Calculated properties

* pristine (1-102) facet of α-phase Al2O3, surface Al atom (bonded to 5 O, and to Cl of the adsorbate; 0.3 Å below the adsorbate-free surface's top heavy atom) beside intact adsorbed HfCl4, coverage 0.82 per nm²: PBEsol ΔSCF on r2SCAN+rVV10 geometries (remark: its lab check passed, but had no case like this; its calibration, in a metal, may not carry over) Al 2p3/2 core-level binding energy (CLBE, from the surface's pre-adsorption vacuum level, aligned to one measured peak) 79.37 eV
* AlN(0001), with three F for every four top Al atoms, surface Al atom (bonded to 3 N, and to C of the adsorbate; 1.6 Å below the adsorbate-free surface's top heavy atom) beside reacted InMe3 (split into C2H6In (on Al and F) and CH3 (on Al)), coverage 1.00 per nm²: HSE06 ΔSCF on r2SCAN+rVV10 geometries (remark: its lab check passed, but had no case like this; the slab has an unscreened polarization field; the slab's own field lowers the top's lines by roughly 0.55 eV against the substrate's; its calibration, in a metal, may not carry over; other products may be lower) Al 2p3/2 core-level binding energy (CLBE, from the surface's pre-adsorption vacuum level, aligned to one measured peak) 79.15 eV